## orthorhombic Ni₅Al₃ (Cmmm, orthorhombic), Ni randomly substituted for Al, 6.2 per 100 lattice sites, i.e. 17% of the Al sublattice, ferromagnetic initialization
GGA-PBEsol results
d_min(Al–Al): 2.68 Å
shortest Al–Ni distance: 2.35 Å
d_min(Ni–Ni): 2.36 Å

## orthorhombic YAl (Cmcm, orthorhombic), randomly distributed Al vacancies, Al-site fraction 12%, overall site fraction 6.2/100
GGA-PBEsol results
remark: even the perfect host changes shape in PBEsol, so it may not keep this structure; many defects may have changed form on relaxing; a cell changed shape, which a film might not allow; not fully relaxed
d_min(Al–Al): 2.55 Å
shortest Al–Y distance: 2.91 Å
d_min(Y–Y): 3.34 Å

## Nb3Al (Pm-3n), antisite disorder, long-range order parameter 0.00, where 1 is ordered and 0 random
GGA-PBEsol results
d_min(Al–Al): 2.51 Å
shortest Al–Nb distance: 2.57 Å
d_min(Nb–Nb): 2.50 Å